MACE-MPA-0 (machine-learned potential) predicts that Si11C in P3m1 has a formation energy of 0.15 eV/atom.

HSEsol gives BaCaZn2Si2 (barium calcium zinc silicide) in P-3m1 (in the unit cell of BaCaZn2Ge2) a mean density of states in a window of roughly ±0.2 eV centred on EF of 0.108 states/eV per atom.